Crystal & Symmetry & Theory & Result \\
\hline
monoclinic Pd2AlO6 & P2/m & DFT (r2SCAN) & elastic shear modulus 101 GPa; Young's modulus E 261 GPa \\
trigonal Tl2WO4 & P-3m1 & DFT (r2SCAN) & electronic contribution to the dielectric constant from r2SCAN 3.99 \\